Simulation summary

With HISS+SOC, we obtain for CsKO<sub>4</sub>Os (I-4, #82) a volume of 26 Å³ per atom.

With MS-B86bl, we obtain for SeZn (R3m, #160) a calculated band gap of 1.7 eV. As measured, SeZn (F-43m) has a band gap of 2.7 eV (bulk).

Calculations on Mg<sub>5</sub>SSe<sub>4</sub> (Immm, #71) (+2.4% uniaxial strain along [010]) with r²SCAN yield an energy relative to the unstrained cell of 3.569 meV/atom and a uniaxial stress, positive in tension of 2.346 GPa.

With MS1, we obtain for AgCsHgSe<sub>2</sub> (I-4m2, #119) an energy of formation of -0.5 eV per atom.